CH3 adsorbed on the (0001) face of ruthenium after preadsorption of 1.9 C5H4CH3 groups per nm², 1.59 nm² of surface per periodic cell / rev-vdW-DF2 (remark: this method missed its lab check on clean surfaces; the clean surface's cell may differ in width) / adsorption energy relative to that on the clean surface (positive = destabilized): 0.18 eV